First-principles data

Formula & Space group & Case & Functional & Remark & Result & measured \\
\hline
trigonal WTi$_{2}$CrN$_{4}$ (tungsten titanium chromium nitride) & P$\bar{3}$m1, No. 164 & - & SevenNet-0 (machine-learned potential) & not the ground state & elastic constant C11 507.8 GPa; elastic constant C12 386.5 GPa; elastic constant C13 300.7 GPa; elastic constant C33 587.3 GPa; elastic constant C44 -30.92 GPa & - \\
trigonal LaAlO$_{3}$ (lanthanum aluminum oxide) & P3m1, No. 156 & - & GGA-PBE & doubtful: it includes the strain energy of another functional's geometry & formation energy -2.70 eV per atom & LaAlO3 (perovskite, R-3c): formation enthalpy -1801.6 kJ/mol (298 K) \\
PdCr2C2 & Immm & - & GGA-PBE & - & magnetic moment 0.00 μB per atom & - \\
trigonal PbSi$_{3}$C$_{4}$ & P3m1, No. 156 & - & GGA-PBEsol & without LO-TO splitting & highest zone-center phonon 903 cm⁻¹ & - \\
rhombohedral LiPO$_{2}$ & R$\bar{3}$m, No. 166 & - & MACE-MPA-0 (machine-learned potential) & - & lowest optical phonon at the zone centre (negative if imaginary) -388.5 cm⁻¹ & - \\
tetragonal TiNbRu$_{2}$ intermetallic & P4/mmm, No. 123 & - & GGA-PBEsol & without LO-TO splitting & highest zone-center phonon 298 cm⁻¹ & - \\
tetragonal Pb$_{2}$BiTaO$_{6}$ (lead bismuth tantalum oxide) & I4/m, No. 87 & - & LDA & - & volume 14.4 Å³ per atom & - \\
orthorhombic WCuAl$_{4}$ intermetallic & Cmme, No. 67 & - & PET-MAD-S 1.6 (machine-learned potential) & without LO-TO splitting & highest zone-center phonon 362 cm⁻¹ & - \\
monoclinic LaB$_{3}$O$_{6}$ & C2/c, No. 15 & (001) plane strained biaxially by +2.4% & HSE06@PBE & - & computed band gap 7.87 eV & - \\
orthorhombic BaLaFe$_{2}$O$_{5}$ (barium lanthanum iron oxide) & Pmma, No. 51 & - & r²SCAN & - & largest spin moment on one atom 3.890 μB & - \\
monoclinic MnCoSb$_{2}$As$_{2}$ & Pm, No. 6 & under an applied pressure of 16 GPa & GGA-PBE & - & magnetic moment 0.13 μB per atom & - \\
hexagonal Ni$_{4}$Bi$_{3}$Sb (nickel bismuth antimonide) & P$\bar{6}$m2, No. 187 & [1$\bar{1}$00] axis strained uniaxially by +1.5% & GGA-PBEsol & - & computed band gap 0.00 eV & - \\